First-principles data

Al₃Au₅CoZr₃ (space group Imm2, No. 44)
functional: r2SCAN+rVV10
electronic density of states near the Fermi level (within about 0.4 eV): 0.339 states/eV per atom

NbY₆O₁₂ (space group R-3, No. 148)
functional: HISS
electronic density of states near the Fermi level (within about 0.4 eV): 0.415 states/eV per atom

W₃TiSi₈ (space group Pmmm, No. 47)
functional: r2SCAN meta-GGA
electronic density of states near the Fermi level (within about 0.4 eV): 0.225 states/eV per atom

TiGe3Te8 (space group P2)
functional: r2SCAN meta-GGA
electronic density of states near the Fermi level (within about 0.4 eV): 0.444 states/eV per atom
ω_max(Γ) of the simulation cell: 228.7 cm-1